Computed values

According to PBE0-D3(BJ)//ωB97X-D3(BJ), gaseous CoOF2 (name: difluorooxocobalt) has a ΔE(quartet → sextet) excluding zero-point energy of 0.19 eV.

According to B2GP-PLYP-D3(BJ)//ωB97X-D3(BJ), gaseous NbH⁻ (quartet, anion of: niobium monohydride) (remark: a ground state's spin is unsure; spin-contaminated) has a ΔE(quartet → sextet) excluding zero-point energy of 0.15 eV.

At the PBE0-D3(BJ)//ωB97X-D3(BJ) level, gaseous RuBr3 (name: ruthenium tribromide) shows a ΔE(quartet → sextet) excluding zero-point energy of 0.21 eV and a ΔE_elec (doublet − quartet) of 0.50 eV.

At the PBE0-D3(BJ)//ωB97X-D3(BJ) level, gaseous MnH(CO)⁻ (quartet, anion of: carbonylhydridomanganese) shows a ΔE(quartet → sextet) excluding zero-point energy of 0.05 eV.

According to PBE0-D3(BJ)//ωB97X-D3(BJ), gaseous Nb(SH)⁻ (quartet, anion of: (sulfanyl)niobium) (remark: a ground state's spin is unsure) has a ΔE(quartet → sextet) excluding zero-point energy of -0.13 eV.

According to B2GP-PLYP-D3(BJ)//ωB97X-D3(BJ), gaseous RuClBr⁺ (quartet, cation of: bromochlororuthenium) has a ΔE(quartet → sextet) excluding zero-point energy of 0.05 eV.

At the ωB97M-V//ωB97X-D3(BJ) level, gaseous OsCl (name: osmium monochloride) shows a ΔE(quartet → sextet) excluding zero-point energy of 0.28 eV.

At the B2GP-PLYP-D3(BJ)//ωB97X-D3(BJ) level, gaseous NbMe⁻ (quartet, anion of: methylniobium) (remark: a ground state's spin is unsure; spin-contaminated) shows a ΔE(quartet → sextet) excluding zero-point energy of 0.18 eV.

At the ωB97M-V//ωB97X-D3(BJ) level, gaseous MoF(NH2)⁻ (quartet, anion of: amidofluoromolybdenum) (remark: a ground state's spin is unsure) shows a ΔE(quartet → sextet) excluding zero-point energy of 0.29 eV.

According to ωB97M-V//ωB97X-D3(BJ), gaseous FeI2(CO)⁺ (quartet, rearranged, cation of: carbonyldiiodoiron) (remark: spin-contaminated) has a ΔE(quartet → sextet) excluding zero-point energy of 0.16 eV.